Computed values

(11-20) CoRh surface (space group R-3m), thickness t = 4.0 Å; AM05; calculated energy gap: 0.00 eV